Computed values

With r²SCAN, we obtain for MnPdO2 [R-3m, no. 166] (remark: without LO-TO splitting) a highest-frequency Γ mode without LO–TO splitting of 581 cm^-1.
Calculations on CoFe2Ge [P4/mmm, no. 123] with HSE06 yield a volume per atom of 12.9 Å^3/atom.
With r2SCAN+D3(BJ)-ATM, we obtain for Mg5S4Te [I-4m2] (+2% biaxial strain in the (001) plane, other dimensions held) a strain energy of 7.115 meV per atom and an average of the two in-plane principal stresses (tension taken as positive) of 2.255 GPa.
Calculations on Sn2WS5Te [P3m1, no. 156] with LDA yield a theoretical Eg of 0.00 eV.
Calculations on silver gallium selenide [P-4m2, no. 115] with r²SCAN yield a unit cell dimension a of 3.953 angstrom, a c-axis lattice parameter of 6.351 angstrom, a volumetric mass density of 5.614 g cm⁻³, a mean NN distance of 2.488 angstrom, a shortest Ag nearest-neighbour distance of 2.638 angstrom and a longest Ag–X distance (X = first-shell neighbor) of 2.638 angstrom. In the lab, AgGaSe2 (chalcopyrite, I-42d) shows a density of 5.84 g/cm³ (X-ray).
With WC, we obtain for rock-salt titanium carbide (+0.5% strain applied along the [110] axis) a density of states within about 0.2 eV of the Fermi energy of 0.152 states/eV per atom and an average Fermi velocity of 5.546 10⁵ m/s.
Calculations on Al3N2P [P3m1, no. 156] with PET-OMAD-S (machine-learned potential) yield a volume per atom of 13.2 Å^3/atom.
With PBEsol, we obtain for tetragonal zircon bismuth vanadate (ε_biax = -1.6% in the (001) plane) a static relative permittivity of 32.6. Measurements on unstrained BiVO4 (C2/c) find a static permittivity of 68 (ceramic, microwave frequency).
With MACE-MPA-0 (machine-learned potential), we obtain for ZnYAsO [R-3m, no. 166] a bulk modulus B of 88 GPa.
With OFR2, we obtain for Al2CuZr [P4/mmm, no. 123] a density of states within about 0.2 eV of the Fermi energy of 0.390 states/eV per atom and an average Fermi velocity of 5.514 10⁵ m/s.
Calculations on Au2GeO3 [Cc, no. 9] with PBEsol yield a bulk modulus B of 81 GPa.
Calculations on GaLi2BTe4 [I-4, no. 82] with r²SCAN (remark: without LO-TO splitting) yield a highest-frequency Γ mode without LO–TO splitting of 504 cm^-1.
With HISS, we obtain for CoCaS2O8 [C2/m, no. 12] a wavenumber of the lowest-lying optical phonon at the Brillouin zone centre (negative if imaginary) of 43.64 cm^-1.
With PET-MAD-S 1.6 (machine-learned potential), we obtain for Mo3NbTi4C4 [R3m, no. 160] a volume per atom of 12.8 Å^3/atom.
Calculations on HgNa2SiSSe3 [Cm, no. 8] with HSE06 yield a theoretical direct band gap of 2.174 eV and a harmonic average of the effective mass of holes over crystal directions of 0.930 m0.
Calculations on In4Co [Pm-3m, no. 221] with r²SCAN yield a ΔEf of 0.08 eV atom⁻¹.